First-principles data

- Cu2HgGe0.267Sn0.733S4 (space group I-42m, no. 121), random mixed crystal: r²SCAN mean nearest-neighbor Ge–S bond distance 2.27 angstrom, mean nearest-neighbor Sn–S bond distance 2.44 angstrom
- ScxMn1−xSe (x = 0.75) (space group Fm-3m, no. 225), random mixed crystal: r²SCAN mean nearest-neighbor Sc–Se bond distance 2.74 angstrom, mean nearest-neighbor Mn–Se bond distance 2.70 angstrom